Simulation summary

formic acid (CH2O2) | r2SCAN with spin–orbit coupling | valence spin splitting 7 meV | conduction spin splitting 0.00 meV
Y5AgS8 (I-4) | r2SCAN with spin–orbit coupling | valence spin splitting 0.00 meV | conduction spin splitting 0.00 meV
C13H13NO2S (P-1) | r2SCAN with spin–orbit coupling | valence spin splitting 0.00 meV | valence spin splitting coefficient α 0.00 eV Å | conduction spin splitting 0.00 meV | conduction spin splitting coefficient α 0.00 eV Å
ilmenite cadmium metastannate | r2SCAN with spin–orbit coupling | valence spin splitting 0.00 meV | valence spin splitting coefficient α 0.00 eV Å | conduction spin splitting 0.00 meV | conduction spin splitting coefficient α 0.00 eV Å
Cd2Sn3O8 (C2/m, No. 12) | r2SCAN with spin–orbit coupling | valence spin splitting 0.00 meV | valence spin splitting coefficient α 0.00 eV Å | conduction spin splitting 0.00 meV | conduction spin splitting coefficient α 0.00 eV Å
TlRhBr6 (C2/m, No. 12) | r2SCAN with spin–orbit coupling | valence spin splitting 0.00 meV | valence spin splitting coefficient α 0.00 eV Å | conduction spin splitting 0.00 meV | conduction spin splitting coefficient α 0.00 eV Å
C26H34Br2N2 (P-1, No. 2) | r2SCAN with spin–orbit coupling | valence spin splitting 0.00 meV | valence spin splitting coefficient α 0.00 eV Å | conduction spin splitting 0.00 meV | conduction spin splitting coefficient α 0.00 eV Å
molybdenum ditelluride (Cmce, No. 64) | r2SCAN with spin–orbit coupling | valence spin splitting 0.00 meV | valence spin splitting coefficient α 0.00 eV Å | conduction spin splitting 0.00 meV | conduction spin splitting coefficient α 0.00 eV Å
Sr3ZrF10 (Cmcm, No. 63) | r2SCAN with spin–orbit coupling | valence spin splitting 0.00 meV | valence spin splitting coefficient α 0.00 eV Å | conduction spin splitting 0.00 meV | conduction spin splitting coefficient α 0.00 eV Å
Y2MgNiO6 (R-3) | r2SCAN with spin–orbit coupling | valence spin splitting 0.00 meV | valence spin splitting coefficient α 0.00 eV Å | conduction spin splitting 0.00 meV | conduction spin splitting coefficient α 0.00 eV Å
FrH4I3 (C2/m, No. 12) | r2SCAN with spin–orbit coupling | valence spin splitting 0.00 meV | valence spin splitting coefficient α 0.00 eV Å | conduction spin splitting 0.00 meV | conduction spin splitting coefficient α 0.00 eV Å
Ra3Mo2O6N2 (R-3m, No. 166) | r2SCAN with spin–orbit coupling | valence spin splitting 0.00 meV | valence spin splitting coefficient α 0.00 eV Å | conduction spin splitting 0.00 meV | conduction spin splitting coefficient α 0.00 eV Å